First-principles data

## Se2Si [P-3m1]
PBE+D3(BJ) results
structural energy difference relative to the Ibam form: 22.72 meV/atom

## S2Si [Pa-3]
DFT-r2SCAN results
remark: doubtful: it includes the strain energy of another functional's geometry
structural energy difference relative to the Ibam form: 576.6 meV/atom

## ilmenite-type O3SiZn
SevenNet-0 (machine-learned potential) results
structural energy difference relative to the Ibam form: 120.5 meV/atom

## BeCl2 [Fm-3m]
CHGNet 0.3.0+D3(BJ) (machine-learned potential) results
structural energy difference relative to the Ibam form: 1023 meV/atom